Simulation summary

Formula	Symmetry	System	Functional	Remark	Result	expt.
tetragonal ordered Rb0.5K0.5CuC2	P-4m2, no. 115	1 + 1 superlattice	PBE0-1/3	-	onset of strong absorption (10 per μm) 4.845 eV; reflectance at 589 nm 8.012 %; refractive index at 589 nm 1.790; extinction coefficient at 589 nm 0.000; refractive index at 193 nm 1.388; extinction coefficient at 193 nm 1.143	-
trigonal ordered IrSn0.5Ge0.5	P-3m1, no. 164	4 + 4 superlattice	PBEsol	-	energy of formation -0.21 eV/atom	-
Cu4Ge2TeSSe4	Cm	1 + 1 superlattice	N12	-	volume 21.6 Å³/atom	-
monoclinic ordered SrMg0.5Zn0.5PF	P21/m, no. 11	2 + 2 superlattice	DD-r²SCANH	-	onset of strong absorption (10 per μm) 3.866 eV; reflectance at 589 nm 18.50 %; refractive index at 589 nm 2.509; extinction coefficient at 589 nm 0.000; refractive index at 193 nm 1.982; extinction coefficient at 193 nm 2.654	-
SrYLuH8	Pmmm	1 + 1 superlattice	PBEsol	-	volume 13.8 Å³/atom	-
trigonal Au2In3	P-3m1, no. 164	-	PET-OMat-S (machine-learned potential)	-	energy of formation -0.20 eV/atom	-
Li2PbPH	Cmcm	-	PBEsol	-	energy of formation -0.24 eV/atom	-
Fe2CoAl4	I4/mmm	-	r2SCAN	-	calculated band gap 0.00 eV	-
hexagonal Cu6InSn	P-6m2, no. 187	1 + 1 superlattice	HSE06	-	calculated band gap 0.00 eV	-
rhombohedral CrGeO2	R-3m, no. 166	-	r2SCAN	-	net moment 0.74 μB/atom	-
trigonal NbTi	P-3m1, no. 164	2 + 2 superlattice	LDA	-	density of states within about 0.4 eV of the Fermi level 1.426 states/eV per atom	-
La2Lu2Si2O	I4/mmm	-	r2SCAN	-	density of states within about 0.4 eV of the Fermi level 0.698 states/eV per atom	-
rhombohedral HfO6SnZn2	R3, no. 146	2 + 2 superlattice	r2SCAN	-	volume 11.4 Å³/atom	-
RbKH2S2O6	P-1	2 + 2 superlattice	LDA	-	mean electron mass 1.37 m_e	-
orthorhombic ordered Sn0.5Ge0.5O2	Cmmm, no. 65	-	HSE06	-	volume 10.6 Å³/atom	-
monoclinic S2Se2VZn2	C2, no. 5	1 + 1 superlattice	r2SCAN	-	net moment 0.14 μB/atom	-
AcHClI	R3m	-	HSE03	-	calculated band gap 4.66 eV	-
Zn2Sn2Ge2P2BiAs	P1	1 + 1 superlattice	PET-MAD-S 1.6 (machine-learned potential)	-	energy of formation 0.02 eV/atom	-
orthorhombic CGa2NZr6	Amm2, no. 38	2 + 2 superlattice	SevenNet-0 (machine-learned potential)	-	shear modulus (Hill average) 37.29 GPa; Young's modulus (Hill average) 101.2 GPa; Poisson's ratio (Hill average) 0.357; longitudinal speed of sound in a polycrystal 4.999 km/s; transverse speed of sound in a polycrystal 2.358 km/s; elastic Debye temperature 303.4 K	-
orthorhombic ordered Hf0.5Zr0.5Ge	Pmc21, no. 26	2 + 2 superlattice	SevenNet-l3i5 (machine-learned potential)	-	volume 18.8 Å³/atom	-
InCl	Fm-3m	-	r2SCAN	doubtful: it includes the strain energy of another functional's geometry	energy of formation -0.88 eV/atom	InCl (P213): formation enthalpy -44.5 kcal/mol (298 K)
tetragonal AuPdPtTi	I-4m2, no. 119	-	EAM (force field)	-	bulk modulus 172 GPa	-
rhombohedral ordered Mg0.5Cd0.5GeP2	R3m, no. 160	1 + 1 superlattice	MGGAC	-	density of states within about 0.4 eV of the Fermi level 0.125 states/eV per atom	-
monoclinic Mo2NiPt	P2/m, no. 10	2 + 2 superlattice	HSE06	-	energy of formation -0.10 eV/atom	-